Within PBEsol on HSE06 geometries, a Ni-on-Zr substitution in m-ZrO2 (charge -2, spin 1, about C1 symmetry, nucleus: Zr with 7 O at 1.97 to 2.33 Å, 3.8 Å from the atom with the most spin) (remark: not checked against measurements) is found to have a quadrupole coupling eQVzz/h of ⁹¹Zr of -22.0 MHz.